DFT results

Formula & Symmetry & System & Method & Remark & Result \\
\hline
rhombohedral ordered Ga0.5Al0.5As0.5Sb0.5 & R3m, rhombohedral & - & GGA-PBE & - & energy of formation -0.28 eV per atom \\
monoclinic PdPt3Ge2Si2 & Pm, monoclinic & - & SevenNet-0 (machine-learned potential) & - & energy of formation -0.57 eV per atom \\
monoclinic ordered Hf0.5Ti0.5VO4 & Pm, monoclinic & at 8 GPa & r²SCAN & - & lattice constant a 4.512 Å; lattice constant b 3.029 Å; lattice constant c 9.064 Å; density 6.117 g/cm³; mean distance to the nearest neighbour 1.889 Å; mean distance from the V site to its 6 nearest neighbours 1.928 Å \\
Au6SnGe & Pmm2 & -0.8% biaxial strain in the (001) plane & GGA-PBEsol & doubtful & energy relative to the unstrained cell 0.656 meV/atom \\